Simulation summary

SiO2/Si0.5Ge0.5(001) system with the in-plane lattice parameter fixed to that of Si, Si atom (bonded to 1 O at 1.66 Å, 2 Si at 2.36 to 2.40 Å and 1 Ge at 2.41 Å; 0.8 Å into the Si0.5Ge0.5 from the interface) in a stack by r2SCAN ΔSCF on HSE06 geometries (remark: atoms' shifts narrowly missed their lab check; one small model of the interface; the alloy is an ordered stand-in; the frozen core made Si's shifts 12% too large in test molecules) → Si 2p binding energy shift relative to the average inside the Si0.5Ge0.5 layer 0.97 eV
Si3N4-covered Si(001), Si atom (bonded to 4 Si at 2.36 to 2.51 Å; 4.2 Å from the defect's centre; 8.1 Å into the Si from the interface) at interstitial H (charge -1; 8.1 Å into the Si from the interface) in a stack by PBEsol ΔSCF on HSE06 geometries (remark: atoms' shifts narrowly missed their lab check; one small model of the interface; the frozen core made Si's shifts 12% too large in test molecules) → binding-energy shift of the Si 2p photoemission line from its mean position in the defect-free Si interior -0.62 eV, initial-state term of the Si 2p XPS chemical shift, measured from the mean peak position within the Si layer of the defect-free model -0.52 eV, final-state shift ΔEFS(Si 2p) from the mean line inside defect-free Si -0.10 eV
alpha-quartz SiO2 (space group P3221), interstitial N, charge +1, atom: Si with 3 O at 1.58 to 1.59 Å and 1 N at 1.88 Å, 1.9 Å from the defect by r2SCAN ΔSCF (remark: such values missed their lab check; the frozen core may make Si's shifts 10 to 20% too large) → Si 2p XPS chemical shift relative to the defect-free host 1.22 eV, initial-state Si 2p binding-energy shift with respect to the pristine crystal 1.52 eV, screening contribution to the Si 2p binding-energy shift with respect to the pristine crystal -0.30 eV
zinc-blende GeSi, pair made of a P-for-Ge substitution and a Si vacancy, an ordered alloy, charge +1, atom: Si with 1 P at 2.29 Å and 3 Ge at 2.39 to 2.42 Å, 2.3 Å from the defect by r2SCAN ΔSCF (remark: such values missed their lab check; one k-point can split like atoms by about 0.3 eV; the frozen core may make Si's shifts 10 to 20% too large) → Si 2p XPS chemical shift relative to the defect-free host 0.42 eV, initial-state Si 2p binding-energy shift with respect to the pristine crystal 0.39 eV, screening contribution to the Si 2p binding-energy shift with respect to the pristine crystal 0.03 eV